According to r2SCAN with semicore states, a Ga atom (bonded to 5 O at 1.92 to 1.97 Å) in amorphous oxide of Ga and Zn in the atomic ratio 5:1 (defect-free, melt-quenched sample 4) (remark: such values missed their lab check; a learned potential made the glass) has a ⁷¹Ga quadrupolar coupling constant C_Q of 24.4 MHz.
According to HSE06 on r2SCAN+rVV10 geometries, non-polar orthorhombic (Pbcn) HfO2 with Al on 12.5% of the cation sites and Mo on 6.25% of the cation sites (stress-free, one quasi-random Hf26Al4Mo2O64 cell) (remark: not checked against measurements) has a ΔE vs. Pca2_1 of -65.6 meV per formula unit.
At the DFT-HSE06 level, the C-Zr pair (C(Si)–Zr(Si)) in quartz (silica) [P3₂21, trigonal] (charge +1, spin 1/2, about C1 symmetry, nucleus: Si with 4 O at 1.60 to 1.63 Å, 3.4 Å from the atom with the most spin) (remark: the isotropic part lacks core polarization) shows a ²⁹Si isotropic hyperfine coupling constant of 1.55 MHz and a b(²⁹Si) (A∥ = a + 2b) of -0.50 MHz.
According to ωB97X-D3(BJ), gaseous TeCl(OSiMe3)⁺ (doublet, cation of: chloro(trimethylsiloxo)tellurium) has a zero point energy (ZPE) of 3.186 eV.